formula & space group & case & functional & result \\
\hline
thortveitite (Sc2Si2O7) & C2/m & -0.5% uniaxial strain along [001] & optB86b-vdW & energy relative to the unstrained structure 0.173 meV per atom; uniaxial stress (+ tensile, − compressive) -0.823 GPa \\
L12-ordered CuAu3 & - & +2% biaxial strain in the (110) plane & HSE & energy relative to the unstrained structure 5.897 meV per atom; mean in-plane stress σ_∥ (positive = tensile) 3.440 GPa \\
ZnCdTe2 & R3m, rhombohedral & +6.75% shear strain between [1-100] and [0001] & bond-order (force field) & energy relative to the unstrained structure 8.806 meV per atom; shear stress component 1.328 GPa \\
zinc-blende boron phosphide & - & -2.4% uniaxial strain along [001], other dimensions held & r2SCAN+rVV10 & energy relative to the unstrained structure 7.941 meV per atom; uniaxial stress (+ tensile, − compressive) -8.991 GPa \\